Calculated properties

crystal  symmetry  system  method  remark  result
tetragonal Ni2V2N  P4/mmm, tetragonal  -  SevenNet-0 (machine-learned potential)  -  c44 50.21 GPa
trigonal NbSi2C3  P3m1, trigonal  -  MACE-MPA-0 (machine-learned potential)  -  c44 60.68 GPa; ν_VRH 0.298; polycrystalline longitudinal sound velocity 7.887 km/s; polycrystalline transverse sound velocity 4.228 km/s; Debye temperature from elastic constants 615.3 K
rhombohedral CoNi2TeO6  R3, rhombohedral  -  MACE-MPA-0 (machine-learned potential)  -  c44 56.29 GPa; ν_VRH 0.323; polycrystalline longitudinal sound velocity 6.558 km/s; polycrystalline transverse sound velocity 3.351 km/s; Debye temperature from elastic constants 503.4 K
L12 NbRu3  Pm-3m  at 7.5 GPa  DFT-LDA  -  c44 207.5 GPa; ν_VRH 0.304; polycrystalline longitudinal sound velocity 6.852 km/s; polycrystalline transverse sound velocity 3.635 km/s; Debye temperature from elastic constants 504.2 K
Al3AsSb2  P3m1  -  MACE-MPA-0 (machine-learned potential)  -  c44 23.40 GPa
rhombohedral SnGeS2  R-3m, rhombohedral  -  SevenNet-l3i5 (machine-learned potential)  -  c44 43.84 GPa
L12 TiPt3  Pm-3m, cubic  at the lattice parameters of VPt3  GGA-PBEsol  -  c44 172.4 GPa; ν_VRH 0.303; polycrystalline longitudinal sound velocity 5.151 km/s; polycrystalline transverse sound velocity 2.737 km/s; Debye temperature from elastic constants 373.7 K
tetragonal KNaAl2Te4  I422, tetragonal  -  PET-OMAD-S (machine-learned potential)  -  c44 13.03 GPa; ν_VRH 0.237; polycrystalline longitudinal sound velocity 3.020 km/s; polycrystalline transverse sound velocity 1.774 km/s; Debye temperature from elastic constants 189.2 K
rhombohedral InAl3O6  R3, rhombohedral  -  SevenNet-0 (machine-learned potential)  -  c44 84.48 GPa; ν_VRH 0.287; polycrystalline longitudinal sound velocity 8.047 km/s; polycrystalline transverse sound velocity 4.397 km/s; Debye temperature from elastic constants 684.3 K
trigonal InGa2BSb4  P3m1, trigonal  -  MACE-MPA-0 (machine-learned potential)  -  c44 20.28 GPa; ν_VRH 0.308; empirical-model Hv 3.447 GPa; polycrystalline longitudinal sound velocity 3.864 km/s; polycrystalline transverse sound velocity 2.035 km/s; Debye temperature from elastic constants 222.3 K
Fe4Co3Pt  P4/mmm  -  EAM (force field)  doubtful: it relaxed to a cell whose proportions differ from the given one's by over 8%  c44 127.9 GPa
rhombohedral InGa3AlP5  R3m, rhombohedral  -  GFN1-xTB (tight binding)  -  c44 31.96 GPa; ν_VRH 0.281; empirical-model Hv 5.475 GPa; polycrystalline longitudinal sound velocity 5.685 km/s; polycrystalline transverse sound velocity 3.137 km/s; Debye temperature from elastic constants 367.0 K